First-principles data

formula & space group & system & method & result \\
\hline
CdHg$_{2}$S$_{3}$ & Cmc2$_{1}$, no. 36 & (100) surface plane, 12.4 Å slab & hybrid DFT (HSE06) & electron affinity 3.86 eV \\
Ba$_{2}$ZrTiN$_{4}$ & P4mm, no. 99 & carbon-on-nitrogen substitution (next to 1 Zr), substituted fraction x = 1/16 & DFT (PBEsol) & largest spin moment on one atom 0.288 μB \\
MgAgBi & F$\bar{4}$3m, no. 216 & (110) surface plane, 16.4 Å slab & HSEsol & work function 4.23 eV \\
ZrRu$_{17}$ & P$\bar{6}$m2, no. 187 & large pair separation & hybrid DFT (HSE06) & density of states within about 0.4 eV of the Fermi level 0.662 states/eV per atom \\